Simulation summary

crystal	symmetry	system	theory	remark	result
YBiO2Se	I4mm	-	DFT-r2SCAN	-	static k value 40.1
Pb6SSeTe4	P3m1	-	HLE17	-	hole conductivity effective mass (directional harmonic mean) 0.269 mₑ
HfTaSe4	C2/m	-	r2SCAN+D3(BJ)	-	DOS within ~0.4 eV of E_F 0.339 states/eV per atom
TiCo2Ga	Fm-3m	+1.5% biaxial strain in the (001) plane	SevenNet-l3i5 (machine-learned potential)	-	frequency of the lowest Γ-point optical mode (negative values denote imaginary frequencies) 132.1 cm⁻¹
CsSnFBr2	P21/m	-	WC	doubtful	hole conductivity effective mass (directional harmonic mean) 0.976 mₑ
PtNi2Si4	R-3m	at 3 GPa	DFT-r2SCAN	without LO-TO splitting	ω_max(Γ) 397 cm⁻¹
AgCoS2	R-3m	-	DFT-r2SCAN	-	cell length a 3.349 Å; c-axis length 21.20 Å; D_calc 5.586 g/cm^3; avg. NN distance r_NN 2.283 Å; mean nearest-neighbour (NN) distance of sulfur for a coordination number of 4 2.283 Å
In2AuSn2	P3m1	-	r2SCAN+SOC	-	DOS within ~0.2 eV of E_F 0.392 states/eV per atom